DFT results

At the HSE06 level, N on O's site in rhombohedral YOF (R-3m) (remark: not checked against measurements) shows a 300 K emission peak width (FWHM) for capture of a CBM electron by the 0 charge state of 0.72 eV.
According to DD-RSH-CAM, a Cr atom occupying a Cd lattice site (CrCd) in cubic Mg3CdTe4 (P-43m) (alloy with an ordered atomic arrangement) (remark: this method missed its lab check on levels) has an emission linewidth at 300 K for hole capture by the -1 charge state of 0.26 eV.